{"formula": "Ti2Ni7", "sg": "C2/m", "xc": "DFT (r2SCAN)", "bulk modulus B_0 [GPa]": 211}
{"formula": "BaHgZn₃Te₅", "sg": "P2₁3", "xc": "r2SCAN+rVV10", "area-averaged γ of the equilibrium crystal shape (ECS) [J/m^2]": 0.41, "Wulff shape flatness": 1, "elongation of the Wulff shape": 1, "degree of sphericity of the equilibrium crystal habit": 0.97, "formation energy ΔE_f for a 5 nm crystallite [eV/atom]": -0.615}
{"formula": "TlYTeSe", "sg": "R3m", "xc": "r2SCAN+rVV10", "heat of formation [eV/atom]": -1.42}
{"formula": "Li₆Ba₈Mg₂NF₂₃", "sg": "Imm2", "xc": "DFT (r2SCAN)", "heat of formation [eV/atom]": -3.63}
{"formula": "Sr₂CuGaO₃S", "sg": "P4/nmm", "xc": "DFT (r2SCAN)", "bulk modulus B_0 [GPa]": 104}
{"formula": "Nb₃WC₄", "sg": "Pm-3m", "xc": "r2SCAN+rVV10", "G-modulus [GPa]": 216, "elastic modulus [GPa]": 533}
{"formula": "La₃Th₂Ti₂N₈", "sg": "C2/m", "xc": "DFT (r2SCAN)", "volumetric mass density [g/cm3]": 7.81, "cohesive energy per atom [eV/atom]": 6.50, "density of states at the Fermi energy [per eV per atom]": 0.224}
{"formula": "Cu₃Nb₄O₁₁", "sg": "R-3c", "xc": "DFT (r2SCAN)", "heat of formation [eV/atom]": -2.23}
{"formula": "CsPrPdO₃", "sg": "C2/m", "xc": "hybrid DFT (HSE06)", "remark": "4f moments left out", "total magnetic moment per atom [μB/atom]": 0.00}
{"formula": "Pd6Sn5", "sg": "C2/c", "xc": "DFT (r2SCAN)", "bulk modulus B_0 [GPa]": 122}
{"formula": "Ba₄ThHf₃O₁₂", "sg": "P4/mnc", "xc": "hybrid DFT (HSE06)", "volumetric mass density [g/cm3]": 8.09, "formation energy with respect to competing phases [meV/atom]": 52}
{"formula": "Nd6C5O6", "sg": "P-1", "xc": "DFT (r2SCAN)", "atomic volume [A^3/atom]": 16.4}
{"formula": "Li₂Te·2H₂O", "sg": "Cmmm", "xc": "r2SCAN+rVV10", "atomic volume [A^3/atom]": 12.6}
{"formula": "La₃Ru₄Ge₄", "sg": "I4/mmm", "xc": "DFT (r2SCAN)", "volumetric mass density [g/cm3]": 8.13, "formation energy with respect to competing phases [meV/atom]": 4, "cohesive energy per atom [eV/atom]": 5.51, "density of states at the Fermi energy [per eV per atom]": 0.70}
{"formula": "Ba16AgHf3O24", "sg": "P-1", "xc": "r2SCAN0", "heat of formation [eV/atom]": -2.86}
{"formula": "ordered TaTe₁.₅S₀.₅", "sg": "P-3m1", "xc": "r2SCAN+rVV10", "remark": "the magnetic order is undecided", "largest atomic magnetic moment [μ_B]": 0.41, "magnetic polarization J [T]": 0.11, "magnitude of the spin polarization at the Fermi level [%]": 35, "energy of the lowest non-ferromagnetic order relative to the ferromagnetic state [meV per magnetic atom]": 0.0}
{"formula": "AlSF", "sg": "P-6m2", "xc": "DFT (r2SCAN)", "heat of formation [eV/atom]": -2.18}
{"formula": "SrCaU2O8", "sg": "C2/m", "case": "Mn on Ca's site", "xc": "the study of a defect (r2SCAN, against HSE06's band edges)", "ΔE_f of the defect at midgap under optimal growth conditions for its formation [eV]": 0.47}
{"formula": "PbMg₂ZrO₆", "sg": "R-3", "case": "(0001) surface", "xc": "DFT (r2SCAN)", "surface formation energy [J/m^2]": 1.08}
{"formula": "Sr₇GdMn₈Se₈O₄₈", "sg": "P1", "xc": "r2SCAN+U", "remark": "the magnetic order is undecided", "largest atomic magnetic moment [μ_B]": 6.78, "magnetic polarization J [T]": 0.18, "energy of the lowest non-ferromagnetic order relative to the ferromagnetic state [meV per magnetic atom]": -1}
{"formula": "MnTi₂O₆", "sg": "P4₂/mnm", "case": "(110) surface, on: anion", "xc": "r2SCAN+U", "E_ads(H) on an anion [eV]": -2.65}
{"formula": "Ba4Zn6As6O", "sg": "P-4m2", "xc": "r2SCAN+rVV10", "heat of formation [eV/atom]": -1.05}
{"formula": "potassium orthomolybdate", "sg": "C2/m", "xc": "DFT (r2SCAN)", "G-modulus [GPa]": 11, "elastic modulus [GPa]": 29}
{"formula": "α-silver orthovanadate", "xc": "DFT (r2SCAN)", "total magnetic moment per atom [μB/atom]": 0.00}
{"formula": "Ce₂Ir₃Al₉", "sg": "Cmcm", "xc": "DFT (r2SCAN)", "theoretical VBM–CBM gap [eV]": 0.00}
{"formula": "SrCaCdF₆", "sg": "P4/nmm", "xc": "DFT (r2SCAN)", "total magnetic moment per atom [μB/atom]": 0.00}
{"formula": "Sc4Os3In", "sg": "Cmmm", "case": "(010) surface", "xc": "DFT (r2SCAN)", "work function [eV]": 3.93}
{"formula": "Tc₉Al₁₀Ge₈", "sg": "I4mm", "xc": "DFT (r2SCAN)", "atomic volume [A^3/atom]": 14.1}
{"formula": "Ca₃SbN", "sg": "Pm-3m", "case": "(110) surface", "xc": "DFT (r2SCAN)", "E_vac − E_VBM [eV]": 1.95}
{"formula": "Cu18Ni4Te15", "sg": "P4mm", "xc": "DFT (r2SCAN)", "G-modulus [GPa]": 16, "elastic modulus [GPa]": 42}
{"formula": "Li₂PbTeO₆", "sg": "C2", "xc": "r2SCAN+rVV10", "heat of formation [eV/atom]": -1.51}
{"formula": "Ta4Ag3Al4C2", "sg": "P-3m1", "case": "compare: mixture", "xc": "DFT (PBEsol)", "DFT energy gap at the PBEsol level [eV]": 0.00}